Calculated properties

fluorinated (001) surface of monoclinic HfO2 with a bridging F coverage of 7.6 nm⁻², N atom (bonded to 2 C and Hf, and to Hf of the surface; one of 2 alike) of intact adsorbed Hf(NMe2)4, adsorbed at a surface density of 0.95 × 10¹⁴ per cm² / PBEsol ΔSCF on r2SCAN+rVV10 geometries (remark: not checked against measurements; one of several forms of this termination; the surface is metastable, as it has a lower form) / core-level shift (CLS) of N 1s referenced to the N atom with 2 C and one Hf as nearest neighbors in an isolated Hf(NMe2)4 molecule 0.58 eV
α-cristobalite SiO2 (101) with silanol number αOH = 4.9 nm⁻² (single silanols), Fe atom (in FeHS; bonded to S, and to 2 O of the surface) of the adsorbed product of the step O-Fe(C5H5)* + H2S → O-Fe(SH)* + CpH (earlier: FeCp2 binds at O-H and loses Cp as CpH), adsorbed at a surface density of 0.61 × 10¹⁴ per cm² / PBEsol ΔSCF on r2SCAN+rVV10 geometries (remark: its lab check passed, but had no case like this; its calibration, in a metal, may not carry over; the product may have lower forms; less sure, as electrons probably drifted into a level that the hole pulls down; about the mean of a spin-split line; functionals disagree widely; less sure for a transition metal in a compound) / Fe 2p3/2 core ionization energy (relative to the vacuum level of the surface with no adsorbate, calibrated using one experimental peak) 715.27 eV
the reaction Ir(hfac)(CO)2* → Ir(CF3C(O)CC(CF3)O)(CO)2* + H* on Ir(211) precovered with 7.7 NH per nm², 1.82 nm² cell, hfac: hexafluoroacetylacetonate / optB88-vdW//rev-vdW-DF2 (remark: the same calculation in rev-vdW-DF2 missed its lab check on clean surfaces' barriers; the barrier may be far too high, as the path may not begin at the reactant's lowest pose; it binds differently on the clean surface) / ΔΔE_TS (covered − clean, each vs. gas phase) 2.39 eV
Ni3Si (trinickel silicide) in Pm-3m, gallium diffusion by exchange with a vacancy, on the Ni sublattice, in a pair with one Ni vacancy / PBEsol on r2SCAN geometries (remark: the same calculation in r2SCAN missed its lab check; an upper bound) / activation energy of diffusion at a fixed vacancy concentration 0.87 eV
H-passivated Ge(001)-(2×1), reaction Si2H6(g) + H* → Si2H5* + H2(g) (exchange with a surface group; the molecule's Si atom gives one of its own H atoms to the leaving group, and takes the surface's) at a surface Sn atom next to Ge, 2.56 nm² supercell / ωB97M-V//r2SCAN+rVV10 (remark: not checked against measurements) / forward reaction barrier from the adsorbed state 2.32 eV / TS energy vs. separated reactants 1.85 eV / reverse reaction barrier relative to the adsorbed product state 2.45 eV / overall activation energy, largest rise from any state to a later one, with desorption included 2.32 eV
amorphous oxide of In and Zn in the atomic ratio 1:3, O atom (bonded to 2 In and 2 Zn at 1.97 to 2.27 Å), quenched structure 5, no defects / r2SCAN with semicore states (remark: such values missed their lab check; a learned potential made the glass) / ¹⁷O quadrupolar coupling constant C_Q -2.46 MHz
GaN (gallium mononitride) in P63mc, F replacing N at a screw-type threading dislocation with a c-type Burgers vector, screw dislocation, b = [0001], line parallel to b, lowest-energy core configuration found, 1 defect per 10.4 Å of dislocation length / r2SCAN meta-GGA (remark: this method missed its lab check in Si) / binding energy to the dislocation (positive = attractive) at a Fermi level 1.02 eV above the VBM 2.31 eV / binding energy to the dislocation (positive = attractive) at a Fermi level 2.25 eV above the VBM 4.38 eV
H-covered Si(001)-2×1, strained by +1.5% in its plane, neutral Sb atom on Si's site, 2.44 nm² cell / HSE06-D3(BJ)//r2SCAN+rVV10 (remark: a state is metallic, and so sensitive to the k-mesh; its electronic state is in doubt; its k-points omit Γ, so the gap may be too wide) / calculated gap of the thin slab with its surface states (with Sb in the fourth atomic layer (between the dimer rows)) 0.09 eV / calculated gap of the thin slab with its surface states (with Sb in the fourth atomic layer (under a dimer row)) 0.10 eV / calculated gap between the highest occupied and lowest unoccupied slab levels, with Sb in the sixth atomic layer 0.09 eV / calculated gap of the thin slab with its surface states (with Sb in the ninth atomic layer) 0.09 eV
Zn2SiO4 in the amorphous state, reaction Zn-O + HCl → Zn-Cl + H-O of one molecule with one Zn-O bond, a single bond of length 2.04 Å selected for low TS energy, target Zn bound to 5 O, departing O bound to 1 Si plus 2 Zn at 104° and 125° from the bond / PBE0-D3(BJ) on r2SCAN+rVV10 geometries (remark: the same calculation in r2SCAN+rVV10 missed its lab check on reaction energies; a learned potential made the glass; other bonds change too; the search is unsure in glasses with a metal; the molecule falls apart with no barrier; includes a settling of the glass itself) / ΔE_rxn (vs. free molecule + empty glass, negative = favourable) -1.74 eV
hydroxylated α-Al2O3(0001) surface with 15.3 bridging OH groups per nm², surface O atom (bonded to 2 Al, and to Al of the adsorbate; level with the adsorbate-free surface's top heavy atom) beside the adsorbed product of the step O-H* + AlMe2(OiPr) → O-AlMe(OiPr)* + CH4, adsorbed at a surface density of 0.73 × 10¹⁴ per cm² / r2SCAN+rVV10 (remark: the product may have lower forms) / d_min(O–Al) 1.79 angstrom / maximum O–Al bond length 1.87 angstrom / r(O_surf–Al_ads) 1.75 angstrom
Rh in Fm-3m, adsorbed atomic Cl on the (111) surface, unreconstructed, with the B step (close-packed, with a triangular microfacet), on the vicinal (332) surface with terraces 12.3 Å wide, one Cl per 8.0 Å of step, with Cl at the step, bonded to 2 Rh of the step's edge / DFT (PBEsol) / z − z(unrelaxed step edge) 1.59 angstrom / lateral position relative to the bulk-terminated step edge (lower-terrace side positive) 0.81 angstrom / d_min(Cl-Rh) 2.31 angstrom
clean Ru(10-10) surface after uptake of 17.4 Cl atoms/nm², 0.92 nm² supercell / rev-vdW-DF2//r2SCAN+rVV10 (remark: a rebuilt layer, which a real surface needn't reach; its electronic state is in doubt; r2SCAN+rVV10 missed its lab check on level shifts; r2SCAN+rVV10's magnetism here may be an artefact) / work function 6.66 eV / work function change upon surface modification 1.65 eV
a single Mn adatom on Mo(110) under 3% of biaxial compression / r2SCAN+rVV10 / nearest-neighbour distance to Mo at the preferred adsorption site 2.62 angstrom / vertical distance above the outermost atom of the clean surface, at the minimum-energy site 2.11 angstrom / atoms-in-molecules (AIM) charge at the lowest-energy site 0.27 e / absolute Hirshfeld spin moment of the adatom at its most stable site 4.39 μB
amorphous Ga-Zn oxide (Ga:Zn = 1:5), O atom (bonded to 2 Ga and 1 Zn; to 2 Ga and 2 Zn without the defect; 2.58 Å from the defect) at an O vacancy (charge +2; the missing O was bonded to 1 Ga and 2 Zn; nearest metals Zn at 1.8 Å, Zn at 1.8 Å, Ga at 2.9 Å, Zn at 3.1 Å and Zn at 3.5 Å) / r2SCAN meta-GGA (remark: such values missed their lab check; a learned potential made the glass; the sign means little, as η is near 1) / ¹⁷O quadrupolar coupling constant C_Q -4.35 MHz / ηQ 0.90
fluorinated β-Ga2O3 (010) surface with an F coverage of 11.6 nm⁻², ligand transfer F* + SiF3Cl → Cl* + SiF4, which hands Cl to a top Ga atom (originally bonded to 3 F and 2 O), 1.37 nm² supercell / rev-vdW-DF2//r2SCAN+rVV10 (remark: r2SCAN+rVV10 missed its lab check on barriers; a more strongly bound state lies off this path; includes a rearrangement after desorption; the barrier may be largely the molecule's release from another site; the surface is metastable, as it has a lower form) / overall energy barrier, desorption included (largest energy rise from any state to any later state) 0.45 eV
O vacancy defect near the polar-face SiO2/4H-SiC interface, model no. 3, in a-SiO2 2.7 Å from interface 1, the Si-face 4H-SiC(0001)/a-SiO2 interface, site bound to 2 Si / HISS (remark: one site in one model; a metastable level in HSE06; the same calculation in HSE06 missed its lab check) / defect level (+2/+1) above EV of 4H-SiC 1.49 eV / defect level (+1/0) above EV of 4H-SiC 0.46 eV
gaseous Ti(OMe)3, name: trimethoxotitanium / binary-encounter-Bethe (BEB) theory on G0W0 levels//ωB97X-D3(BJ) (remark: not checked against measurements) / total electron-impact ionization cross section at 50 eV 17.4 Å² / total electron-impact ionization cross section at 70 eV 18.8 Å² / total electron-impact ionization cross section at 100 eV 18.7 Å² / total electron-impact ionization cross section at 200 eV 15.4 Å² / total electron-impact ionization cross section at 500 eV 9.35 Å² / total electron-impact ionization cross section at 1000 eV 5.74 Å²
amorphous GeSe2, reaction Ge-Se + H2O → Ge-OH + H-Se of one molecule with one Ge-Se bond, at one 2.36 Å bond picked as typical, with the attacked Ge bonded to 4 Se, and the leaving Se to 2 Ge at an angle of 95° to the bond / r2SCAN on r2SCAN+rVV10 geometries (remark: barely checked against measurements; a learned potential made the glass; probably about 0.2 eV too low, to judge by coupled cluster on molecules; a higher saddle may lie on the way) / E(TS) − E(free molecule) − E(empty glass) 0.96 eV / Ea (from the molecule's lowest state next to the bond) 1.24 eV
wurtzite ZnO containing 8.33 at.% cobalt relative to total cations, zero external stress, random alloy modelled by one Zn44Co4O48 SQS / HSE06 hybrid DFT (remark: not checked against measurements) / thickness-extensional coupling factor squared, k_t² 7.0 %
amorphous oxide of In and Zn in the atomic ratio 1:1, In atom (neighbours O at 2.13, 2.19, 2.20, 2.23 and 2.26 Å; H at 1.95 Å; nearest metal Zn at 3.07 Å; 1.95 Å from the defect) at an O vacancy holding one H (charge -1; as H on metal; the missing O was bonded to 3 In; nearest metals In at 2.1 Å, In at 2.2 Å, In at 2.3 Å, Zn at 3.1 Å and Zn at 3.2 Å) / r2SCAN meta-GGA (remark: not checked against measurements; a learned potential made the glass; it may ionize in a larger cell; metals trap two of the electrons, and in HSE06 such forms are almost never as stable as charge +1; without the cell's charged background, about 0.2 eV higher per unit of positive charge; with the core hole its sign may differ) / initial-state In 1s core-level shift (CLS) from the mean In binding energy in the defect-free film 0.12 eV / defect-induced initial-state shift in the In 1s binding energy of the same atom 0.25 eV
2D α-In2Se3-like AlGaSe2Te with the bottom-to-top atomic sequence Se-Al-Te-Ga-Se, the polar form is the one with its fourfold metal below, in a form with one fourfold metal, as in the reversed form, but sheared, on its own relaxed lattice / r2SCAN meta-GGA (remark: not checked against measurements; the gap closes away from the polar form, so it's sensitive to the k-mesh; the polar form is unstable) / energy relative to the polar form -246.21 meV per 5-atom cell
amorphous phase of In-Ga-Zn-O with 1:2:1 cation stoichiometry, Zn atom (bonded to 4 O; 3.95 Å from the defect) at interstitial H (charge +1; as a hydroxyl; nearest metals Zn at 2.3 Å, In at 2.4 Å, Ga at 2.6 Å, In at 2.6 Å and Ga at 2.8 Å) / r2SCAN meta-GGA (remark: not checked against measurements; a learned potential made the glass; without the cell's charged background, about 0.2 eV higher per unit of positive charge; with the core hole its sign may differ) / initial-state Zn 1s core-level shift (CLS) from the mean Zn binding energy in the defect-free film 0.35 eV / defect-induced initial-state shift in the Zn 1s binding energy of the same atom 0.13 eV
Ir(C2H4)(ads) → Ir(ads) + C2H4(ads) on IrAl(110), mixed Al/Ir termination, AlCl precoverage 5.9 nm⁻², supercell area of 1.02 nm² / RPBE//rev-vdW-DF2 (remark: this method puts whole depositions too far uphill; an adsorbed state may be short-lived) / reaction energy with each species adsorbed separately 0.69 eV
HfSiO4 in I41/amd, Si on Hf's site next to Y on Hf's site, charge 0, spin 1/2, about Cs symmetry, nucleus: Si with 5 O at 1.72 to 1.83 Å and 1 Si at 2.51 Å, part of the defect, 2.72 Å from the atom with the most spin / r2SCAN on HSE06 geometries (remark: a lower, rearranged state exists; the isotropic part lacks core polarization) / ²⁹Si isotropic hyperfine coupling constant 0.44 MHz / ²⁹Si dipolar hyperfine coupling T (A∥ = a_iso + 2T) -0.46 MHz
Ga vacancy near the interface of an Al2O3 layer on an In0.5Ga0.5As(110) substrate, interface 1, upper (110) surface of In0.5Ga0.5As adjoining Al2O3: site 5.0 Å within In0.5Ga0.5As, bonded to 4 As / HISS (remark: one site in one model; shallow levels aren't counted; includes a wider rearrangement of the stack; the defect moves or rebonds away from this site) / most stable defect charge state with the Fermi energy at the valence-band maximum of In0.5Ga0.5As 1 e / q(EF = E_CBM), In0.5Ga0.5As -3 e
rhombohedral lanthanum aluminium oxide, point defect B_O / DD-RSH-CAM / shortest B–O separation, defect charge +5 1.35 angstrom / off-center displacement of B (charge state +5) 2.61 angstrom / shortest B–O separation, defect charge +3 1.38 angstrom / off-center displacement of B (charge state +3) 0.82 angstrom / shortest B–O separation, defect charge +2 1.46 angstrom / off-center displacement of B (charge state +2) 0.77 angstrom
amorphous InGaZnO4 cooled from the melt at 3 K/ps, Ga atom (neighbours O at 1.84, 1.84 and 1.87 Å; H at 1.62 Å; nearest metal Ga at 3.01 Å; 1.62 Å from the defect) at an O vacancy holding one H (charge 0; as H on metal; the missing O was bonded to 1 In, 1 Ga and 2 Zn; nearest metals Ga at 2.0 Å, In at 2.1 Å, Zn at 2.1 Å, Ga at 2.9 Å and Zn at 3.3 Å) / LAK on r2SCAN geometries (remark: a learned potential made the glass; this form is never the stable one in HSE06) / atomic s spin population ρs in the PAW sphere 0.007 electrons / p component of the local spin magnetization in the PAW sphere 0.009 electrons / on-site d spin population (PAW sphere) 0.001 electrons
SiH2Cl2 adsorbed on bare 4H-SiC(11-20), coverage 0.93 per nm², reacted: split into SiH2Cl (on C and Si) and Cl (on Si), 1 Si-Cl bond opened / r2SCAN+rVV10 (remark: this method missed its lab check; other products may be lower) / ΔE_ads, reactive, from the gas phase (exothermic < 0) -3.29 eV
Pt (platinum) in Fm-3m, Fe impurity on the (111) surface, (332) vicinal, no reconstruction, step B (close-packed, triangular microfacet), 12.8 Å terraces, 1 Fe/8.3 Å of step, vs. first-layer Fe_Pt at mid-terrace / RPBE on rescaled PBEsol geometries (remark: not checked against measurements) / site energy for substitution of a step-edge Pt atom 0.00 eV / substitutional site energy at a surface-layer Pt position at the step bottom -0.11 eV / site energy E_site as an adatom attached to the step edge (bulk reference for the extra host Pt atom) 0.38 eV / site energy as a terrace adatom (extra Pt atom referenced to the bulk) 0.97 eV
short-circuited Ru(0001)/Pca2_1-Hf0.5Zr0.5O2(111)/Ru(0001) heterostructure, 6 cation planes thick, ordered alloy, hcp Ru strained to fit the film, abrupt single-domain model, polarization counted from cubic fluorite, with W in place of the metal of the electrode's first plane at its top interface, polarized away from the top interface, planes counted from the interface that the polarization points away from / r2SCAN+rVV10 (remark: not checked against measurements) / DOS at the Fermi level in cation layer 1 0.098 per eV per cation / DOS at the Fermi level in cation layer 2 0.0046 per eV per cation / DOS at the Fermi level in cation layer 3 0.00025 per eV per cation / DOS at the Fermi level in cation layer 4 0.00034 per eV per cation / DOS at the Fermi level in cation layer 5 0.0063 per eV per cation / DOS at the Fermi level in cation layer 6 0.13 per eV per cation
bare AlSb(110), reaction AsH3(g) → AsH2* + H* (dissociative adsorption; AsH2 goes to the Al atom and H to the Sb atom) at two bonded surface atoms (bare Al and bare Sb), 1.61 nm² supercell / r2SCAN+rVV10 / ΔE_ZPE of the intrinsic activation barrier (adsorbed state → TS) -0.09 eV / ZPE contribution to the saddle-point energy relative to the separated reactants -0.03 eV / zero-point vibrational contribution to ΔE_ads in the pre-reaction state 0.06 eV / ZPE contribution to the overall reaction energy, from the separated reactants to the product 0.00 eV
B-Lu co-doped wurtzite AlN with 4.17% B and 4.17% Lu on the cation sites, stress-free, single Al44B2Lu2N48 special quasirandom structure, lowest-barrier path found without constraints for polarization reversal in 48 formula units / HSE06 on r2SCAN+rVV10 geometries (remark: not checked against measurements) / ferroelectric switching barrier 76.8 meV per formula unit